DFT results

r2SCAN and r2SCAN+rVV10 gives rhombohedral BaSrTeS in No. 160 a maximum polar-mode LO frequency ωLO of 237 cm⁻¹.

HSE06 + spin-orbit coupling gives holes in ZnBe3Se4 in P-43m a (PF/τ)_max (300 K) of 7.3 ×10¹⁰ W/(m K² s), a (PF/τ)_max (600 K) of 26 ×10¹⁰ W/(m K² s) and a (PF/τ)_max (900 K) of 53 ×10¹⁰ W/(m K² s).